First-principles data

compound  symmetry  case  theory  theoretical tensile strength along c [GPa]  strain at ultimate tensile strength (UTS) [%]
Hf2Rh4GaSb  P4/mmm  along: 0 0 1  r2SCAN  25.1  24
ScIr2Sb  I4/mmm  along: 0 0 1  r2SCAN  26.1  24